W2Al (space group P-3m1)
functional: GGA-PBEsol
average volume per atom: 15.3 Å^3/atom

β-CoHO₂, (10-10) slab, 8.2 Å film
functional: r²SCAN
surface energy σ: 2.79 J/m²